First-principles data

compound  symmetry  system  method  remark  substitutional energy [eV]
Be4NaAs3  P4/mmm  mercury-for-sodium substitution, substituted fraction x = 1/8  DFT-PBEsol  -  1.77
Nb5Si3  Fmmm  arsenic-for-silicon substitution (9-fold site), substituted fraction x = 1/12  DFT-PBEsol  -  0.53
Al2Cu4HfCa  P-6m2  tungsten-for-hafnium substitution, substituted fraction x = 1/4  DFT-HSE06  -  2.35
C15 Laves phase V2Ta  -  gallium-for-vanadium substitution, substituted fraction x = 1/16  BEEF-vdW  doubtful: it includes the strain energy of another functional's geometry  -0.69
Mg3Zn5O8  R3m  Y substituting for Mg (site 3 of 3), 1 in 9  PET-OMat-S+D3(BJ) (machine-learned potential)  -  -0.77
In3BiSe6  P21/m  hafnium-for-bismuth substitution, substituted fraction x = 1/4  rVV10  -  -2.13
In2AgBa2  C2/m  magnesium-for-indium substitution (3-fold site), substituted fraction x = 1/12  DFT-PBEsol  -  0.72
LiRbTe  P4/nmm  barium-for-rubidium substitution, substituted fraction x = 1/16  DFT-r2SCAN  -  0.67